crystal	system	functional	remark	energy of the pair of substitutional Ta and a vacancy on Ru sites above the most stable state of Ta there [eV]
Ta diffusion along the coincidence interface of Ru(0001) with Ta-terminated WC-type TaN(0001)	matched at 16:13 surface cells, rotated by 13.9°, TaN strained by 2.2% and 2.2%	r²SCAN	this method missed its lab check; an idealized interface; metastable, as the host can rebuild around the defect	1.35